DFT results

[HSE] CaCs₂Sn₄ [C2/c, monoclinic]: calculated electronic band gap = 1.37 eV
[r²SCAN] AlCr₂LiN₄ [Pnnm, orthorhombic]: net magnetization = 0.00 Bohr magnetons per atom